DFT results

MoTaW2 (No. 47) | r2SCAN | DOS(E_F) (with SOC) 0.38 per eV per atom